First-principles data

Within DD-PBE0 on HSE06 geometries, the Sr-F pair (Sr_Zr–F_O) in monoclinic ZrO2 in #14 (charge 0, spin 1/2, on the O site with 3 Zr at a mean 2.09 Å, about C1 symmetry, nucleus: Zr with 7 O at 2.04 to 2.31 Å, 3.94 Å from the atom with the most spin) (remark: this charge is never the stable one; the sign means little, as η is near 1) is found to have an e²qQ/h (⁹¹Zr) of -22.0 MHz.